{"formula": "rhombohedral Zr2CN", "sg": "R-3m", "xc": "optB88-vdW", "electronic density of states near the Fermi level (within about 0.2 eV) [states/eV per atom]": 0.249, "Fermi velocity averaged over the Fermi surface [10⁵ m/s]": 8.359}
{"formula": "cubic Mg3Pt3As4", "sg": "P-43m", "xc": "PET-OMat-S (machine-learned potential)", "shear modulus (VRH average) [GPa]": 13.66, "VRH-averaged elastic modulus E [GPa]": 38.77, "elastic stiffness c11 [GPa]": 104.8, "elastic stiffness c12 [GPa]": 68.67, "elastic stiffness c13 [GPa]": 64.42, "elastic stiffness c33 [GPa]": 112.5}